DFT results

Task: estimate the r2SCAN+rVV10 result for monoclinic CsCdInBr4 (No. 11).
Answer: average Bader volume per Cs atom 39.5 Å^3, average Bader volume per Cd atom 19.9 Å^3, average Bader volume per In atom 31.9 Å^3 and average Bader volume per Br atom 39.3 Å^3

Q: What does r2SCAN+U give for Cu3AuF8 (P-1)?
A: The average Bader volume per Cu atom is 9.7 Å^3, the average Bader volume per Au atom is 19.6 Å^3 and the average Bader volume per F atom is 13.7 Å^3.